According to r2SCAN + T-matrix and Boltzmann transport, the nickel interstitial in wurtzite ZnO (P6_3mc) (charge +2, 2 unpaired electrons, no free-carrier scattering, 1e20 defects/cm³) (remark: this method missed its lab check on dopants that give free carriers; the defect's scattering is probably a little low; leaves out scattering by the defect's spin or reorientation) has a mean defect scattering rate of 1.5 THz phonons of 5.9 ns⁻¹, a mean defect scattering rate of 2 THz phonons of 62 ns⁻¹, a mean defect scattering rate of 3 THz phonons of 81 ns⁻¹ and a mean defect scattering rate of 4 THz phonons of 95 ns⁻¹.
At the PBEsol (partly with r2SCAN force constants) + T-matrix and Boltzmann transport level, La on B's site in BN (F-43m) (charge +2, no free-carrier scattering, 1e20 defects/cm³) (remark: the same calculation in r2SCAN missed its lab check on dopants that give free carriers; the defect's scattering is probably a little low; from a small supercell, whose images affect the defect strongly) shows a mean defect scattering rate of 3 THz phonons of 7.2 ns⁻¹, a mean defect scattering rate of 4 THz phonons of 130 ns⁻¹, a mean defect scattering rate of 6 THz phonons of 400 ns⁻¹, a mean defect scattering rate of 8 THz phonons of 82 ns⁻¹, a mean defect scattering rate of 12 THz phonons of 92 ns⁻¹ and a mean defect scattering rate of 16 THz phonons of 140 ns⁻¹.
According to HSE06 (partly with r2SCAN force constants) + T-matrix and Boltzmann transport, interstitial Ni in beta-Ga2O3 (C2/m) (charge +2, 2 unpaired electrons, no free-carrier scattering, 1e20 defects/cm³) (remark: the same calculation in r2SCAN missed its lab check on dopants that give free carriers; the defect's scattering is probably a little low; leaves out scattering by the defect's spin or reorientation; the longest shear waves are probably too slow) has a mean defect scattering rate of 1 THz phonons of 1.2 ns⁻¹.
At the r2SCAN + T-matrix and Boltzmann transport level, copper replacing carbon in beta-SiC (neutral, 3 unpaired electrons, 1e20 defects/cm³) (remark: this method missed its lab check; leaves out scattering by the defect's spin or reorientation) shows a mean defect scattering rate of 2 THz phonons of 0.60 ns⁻¹, a mean defect scattering rate of 3 THz phonons of 7.4 ns⁻¹, a mean defect scattering rate of 4 THz phonons of 370 ns⁻¹, a mean defect scattering rate of 6 THz phonons of 63 ns⁻¹, a mean defect scattering rate of 8 THz phonons of 100 ns⁻¹ and a mean defect scattering rate of 12 THz phonons of 110 ns⁻¹.
According to r2SCAN + T-matrix and Boltzmann transport, phosphorus replacing zinc in cubic ZnTe (F-43m) (charge +1, no free-carrier scattering, 1e20 defects/cm³) (remark: this method missed its lab check on dopants that give free carriers; the defect's scattering is probably a little low) has a mean defect scattering rate of 0.5 THz phonons of 1.5 ns⁻¹, a mean defect scattering rate of 1 THz phonons of 100 ns⁻¹, a mean defect scattering rate of 1.5 THz phonons of 66 ns⁻¹ and a mean defect scattering rate of 2 THz phonons of 41 ns⁻¹.
According to PBEsol (partly with r2SCAN force constants) + T-matrix and Boltzmann transport, the manganese interstitial in ZB GaAs (charge +2, 5 unpaired electrons, no free-carrier scattering, 1e20 defects/cm³) (remark: the same calculation in r2SCAN missed its lab check on dopants that give free carriers; the defect's scattering is probably a little low; leaves out scattering by the defect's spin or reorientation) has a mean defect scattering rate of 0.5 THz phonons of 0.014 ns⁻¹, a mean defect scattering rate of 1 THz phonons of 0.37 ns⁻¹, a mean defect scattering rate of 1.5 THz phonons of 6.1 ns⁻¹, a mean defect scattering rate of 2 THz phonons of 33 ns⁻¹, a mean defect scattering rate of 3 THz phonons of 39 ns⁻¹ and a mean defect scattering rate of 4 THz phonons of 120 ns⁻¹.
According to PBEsol (partly with r2SCAN force constants) + T-matrix and Boltzmann transport, interstitial Mg in zinc-blende AlP (F-43m) (charge +2, no free-carrier scattering, 1e20 defects/cm³) (remark: the same calculation in r2SCAN missed its lab check on dopants that give free carriers; the defect's scattering is probably a little low) has a mean defect scattering rate of 1 THz phonons of 0.090 ns⁻¹, a mean defect scattering rate of 1.5 THz phonons of 0.58 ns⁻¹, a mean defect scattering rate of 2 THz phonons of 2.4 ns⁻¹, a mean defect scattering rate of 3 THz phonons of 30 ns⁻¹, a mean defect scattering rate of 4 THz phonons of 93 ns⁻¹ and a mean defect scattering rate of 6 THz phonons of 180 ns⁻¹.
According to r2SCAN + T-matrix and Boltzmann transport, erbium at a substitutional site in Ge-I (charge +1, Er relaxed off the site, no free-carrier scattering, 1e20 defects/cm³) (remark: this method missed its lab check on dopants that give free carriers; rough, as its electronic state depends on the k-points; sensitive to a small gap between the defect's levels; its structure depends on the supercell's size) has a mean defect scattering rate of 0.5 THz phonons of 0.24 ns⁻¹, a mean defect scattering rate of 1 THz phonons of 66 ns⁻¹, a mean defect scattering rate of 1.5 THz phonons of 86 ns⁻¹, a mean defect scattering rate of 2 THz phonons of 120 ns⁻¹, a mean defect scattering rate of 3 THz phonons of 94 ns⁻¹ and a mean defect scattering rate of 4 THz phonons of 40 ns⁻¹.
According to PBEsol (partly with r2SCAN force constants) + T-matrix and Boltzmann transport, Sr on In's site in zinc-blende InP (F-43m) (charge -1, no free-carrier scattering, 1e20 defects/cm³) (remark: the same calculation in r2SCAN missed its lab check on dopants that give free carriers; the defect's scattering is probably a little low) has a mean defect scattering rate of 0.5 THz phonons of 0.46 ns⁻¹, a mean defect scattering rate of 1 THz phonons of 82 ns⁻¹, a mean defect scattering rate of 1.5 THz phonons of 79 ns⁻¹, a mean defect scattering rate of 2 THz phonons of 53 ns⁻¹ and a mean defect scattering rate of 3 THz phonons of 2.8 ns⁻¹.
According to HSE06 (partly with r2SCAN force constants) + T-matrix and Boltzmann transport, yttrium replacing indium in rhombohedral GaInZnO4 (R3m) (ordered model, neutral, 1e20 defects/cm³) (remark: the same calculation in r2SCAN missed its lab check; the real, disordered material conducts heat much less well) has a mean defect scattering rate of 1.5 THz phonons of 0.19 ns⁻¹.
According to r2SCAN + T-matrix and Boltzmann transport, H on P's site in zinc-blende BP (F-43m) (charge -1, 1 unpaired electron, H relaxed off the site, no free-carrier scattering, 1e20 defects/cm³) (remark: this method missed its lab check on dopants that give free carriers; leaves out scattering by the defect's spin or reorientation) has a mean defect scattering rate of 1.5 THz phonons of 0.23 ns⁻¹, a mean defect scattering rate of 2 THz phonons of 0.75 ns⁻¹, a mean defect scattering rate of 3 THz phonons of 4.1 ns⁻¹, a mean defect scattering rate of 4 THz phonons of 15 ns⁻¹, a mean defect scattering rate of 6 THz phonons of 96 ns⁻¹ and a mean defect scattering rate of 8 THz phonons of 140 ns⁻¹.
According to PBEsol (partly with r2SCAN force constants) + T-matrix and Boltzmann transport, interstitial Al in rutile GeO2 (P42/mnm) (charge +3, no free-carrier scattering, 1e20 defects/cm³) (remark: the same calculation in r2SCAN missed its lab check on dopants that give free carriers; the defect's scattering is probably a little low) has a mean defect scattering rate of 1.5 THz phonons of 4.4 ns⁻¹, a mean defect scattering rate of 2 THz phonons of 15 ns⁻¹, a mean defect scattering rate of 3 THz phonons of 94 ns⁻¹, a mean defect scattering rate of 4 THz phonons of 250 ns⁻¹, a mean defect scattering rate of 6 THz phonons of 150 ns⁻¹ and a mean defect scattering rate of 8 THz phonons of 160 ns⁻¹.